Simulation summary

In2Mg4LiNaSe8 (space group Pm) by LDA (remark: doubtful: it includes the strain energy of another functional's geometry) => ΔE_mix vs. Ama2 NaMg2InSe4 and Ama2 LiMg2InSe4 3.827 meV atom⁻¹